Q: What does harmonic transition-state theory on optB88-vdW//rev-vdW-DF2 give for the reaction Si2H6* → 2 SiH3* on Si-terminated tetragonal MoSi2(112) precovered with 16.9 Si per nm² (lateral cell area: 1.24 nm²) (remark: the same calculation in rev-vdW-DF2 missed its lab check on clean surfaces' barriers; the surface itself rearranges; the layer rearranges into a lower form than its reference; the layer has a lower arrangement that the search missed; counts from the reactant's rearranged layer)?
A: The log10 k_f(200 °C) in s⁻¹ is 2.6, the log10 k_f(300 °C) in s⁻¹ is 4.2, the log10 k_f(400 °C) in s⁻¹ is 5.3 and the base-10 logarithm of the per-site reverse rate constant in s⁻¹ at 300 °C and unit coverages is -8.5.

Q: What does harmonic transition-state theory on r2SCAN+rVV10//rev-vdW-DF2 give for Mo(NH2)(CO)3* → Mo(CO)3* + NH2* on the Mo/N-terminated β-Mo2N(001) surface (remark: the same calculation in rev-vdW-DF2 missed its lab check on barriers)?
A: The log10 k_f(200 °C) in s⁻¹ is 4.7, the log10 k_f(300 °C) in s⁻¹ is 6.2, the log10 k_f(400 °C) in s⁻¹ is 7.2 and the base-10 logarithm of the per-site reverse rate constant in s⁻¹ at 300 °C and unit coverages is 8.4.

Task: estimate the harmonic transition-state theory on rev-vdW-DF2 result for the surface dissociation step C2H2(ad) → 2 CH(ad) on molybdenum(321) (remark: this method missed its lab check on barriers).
Answer: log10 k_f(200 °C) in s⁻¹ 0.7, log10 k_f(300 °C) in s⁻¹ 3.0, log10 k_f(400 °C) in s⁻¹ 4.6, base-10 logarithm of the per-site reverse rate constant in s⁻¹ at 300 °C and unit coverages 2.7 and base-10 logarithm of the reactive sticking coefficient at 300 °C 0.0

Task: estimate the harmonic transition-state theory on rev-vdW-DF2 result for the reaction NiCp(NO)* → Ni(Cp)* + NO* on Ni-terminated δ-Ni2Si(100) (axes b < a < c) (remark: this method missed its lab check on barriers).
Answer: log10 k_f(200 °C) in s⁻¹ 7.7, log10 k_f(300 °C) in s⁻¹ 8.8, log10 k_f(400 °C) in s⁻¹ 9.5, base-10 logarithm of the per-site reverse rate constant in s⁻¹ at 300 °C and unit coverages 7.7 and base-10 logarithm of the reactive sticking coefficient at 300 °C 0.0